Q: What does r2SCAN+SOC give for Cl substituting for N (site 1 of 3) in Ti3Hf2C2N3 (R3m) (16.7% Cl)?
A: The DOS within ~0.4 eV of E_F is 0.392 states/eV per atom.

Task: estimate the PBEsol result for an As-for-Te substitution in SnK₄Te₄ (P4̄3m, No. 215) (12.5% As-doped).
Answer: total spin magnetic moment of the cell 1 μB and max. atomic spin moment m_s 0.335 μB

Q: What does r2SCAN give for a (11-20) film of HfAl (about 8 Å thick, with Mn for the outermost Al)?
A: The degree of spin polarisation around E_F is -11.89 % and the max. atomic spin moment m_s is 3.558 μB.

Task: estimate the r2SCAN+rVV10 result for a Sb-for-Te substitution (site 4 of 7) in ordered WSe₀.₂₅Te₁.₇₅ (Cm, No. 8) (14.3% Sb-doped) (remark: doubtful).
Answer: calculated largest energy gap near the Fermi level 0.214 eV

Task: estimate the PBE result for the (100) surface of Ga2AlSbAs2 (Imm2) (8.3 Å film).
Answer: VBM depth below vacuum 4.6 eV

Q: What does PBE give for HfZrMo4 (F-43m)?
A: The unit-cell parameter a is 7.585 angstrom.

Task: estimate the HSE06@PBE result for the ZnCd₂S₂Se (010) surface (Imm2, No. 44) (film thickness 6.1 Å).
Answer: VBM depth below vacuum 6.2 eV

Q: What does PBEsol give for the HgCaF₄ (010) surface (Cmmm, No. 65) (film thickness 11.1 Å)?
A: The conduction band minimum below the vacuum level is 5.1 eV.

Task: estimate the HSEsol result for a N-for-O substitution (next to 2 Cd and 4 Mg) in ordered Mg₀.₅Cd₀.₂₅Zn₀.₂₅O (P4/mmm, No. 123) (1 in every 16 substituted) (remark: doubtful).
Answer: calculated largest energy gap near the Fermi level 0.745 eV

Q: What does PBEsol give for a N-for-O substitution (4-fold site) in V₂Mn₂O₇ (C2/m, No. 12) (1 in every 21 substituted)?
A: The total spin magnetic moment of the cell is 29 μB and the max. atomic spin moment m_s is 3.620 μB.

Q: What does optB86b-vdW give for Mo substituting for Ta in TaVC2 (R-3m) (1 in 7) (remark: doubtful: it includes the strain energy of another functional's geometry)?
A: The substitution energy is 1.3 eV.

Task: estimate the r2SCAN result for ZnCaO₂ (R3̄m, No. 166).
Answer: calculated energy gap 2.9 eV

Q: What does r2SCAN give for the InCdScO₄ (112̄0) surface (R3m, No. 160) (film thickness 5.1 Å)?
A: The specific surface energy is 1.2 J m-2.

Task: estimate the rSCAN result for a sheet of HfSnS4 (C2/m) (1 layer).
Answer: conduction band minimum below the vacuum level 6.3 eV

Task: estimate the PBE result for the (100) surface of LaNi2As2 (P4/nmm) (8.4 Å film).
Answer: WF 4.0 eV

Task: estimate the PBE result for a neutral As-on-Ga antisite in zinc-blende GaAs (cell size N_atoms = 54).
Answer: mean radial displacement of the defect's first coordination shell (positive outward) 0.098 angstrom and maximum host-atom displacement Δr_max 0.098 angstrom

Task: estimate the optB88-vdW result for a thin (112̄0)-oriented layer of AlBN₂ (around 7 Å thick, {110} surface in the parent cubic setting, substitutional Sc on the outermost Al sites) (remark: doubtful).
Answer: conduction band minimum below the vacuum level 2.0 eV

Q: What does PBE give for the Pb₆S₅Se (010) surface (C2/m, No. 12) (film thickness 18.9 Å)?
A: The VBM depth below vacuum is 4.0 eV.

Q: What does PBE give for GaAl₅PAs₂Sb₃ (Pm, No. 6)?
A: The electron effective mass m* is 0.11 m₀.

Task: estimate the HSE06 result for a Cl-for-O substitution (next to 1 Se and 1 V) in VSeO₄ (P2₁/c, No. 14) (6.25% Cl-doped).
Answer: calculated occupied-unoccupied gap 0.000 eV, total spin magnetic moment of the cell 5 μB and max. atomic spin moment m_s 1.433 μB

Q: What does PET-OMat-S (machine-learned potential) give for the WNb₂CN₂ (010) surface (Amm2, No. 38) (film thickness 13.3 Å)?
A: The specific surface energy is 2.8 J m-2.

Task: estimate the HSE06@PBE result for a thin (0001)-oriented layer of SiO₂ (with a thickness of about 13 Å).
Answer: VBM depth below vacuum 9.8 eV

Task: estimate the r2SCAN result for the (100) surface of TiNbO4 (P-421m) (9.5 Å film).
Answer: VBM depth below vacuum 4.9 eV

Task: estimate the PBE result for a Ge-for-Sb substitution in a sheet of ScSbSTe₂ (25% Ge-doped).
Answer: calculated largest energy gap near the Fermi level 1.007 eV and calculated occupied-unoccupied gap 0.000 eV